First-principles data

IrPtRuNb in P4mm
functional: DFT (PBEsol)
ΔEf: -0.22 eV atom⁻¹

W3Mo in P4/mmm
functional: CHGNet 0.3.0 (machine-learned potential)
incompressibility: 310 GPa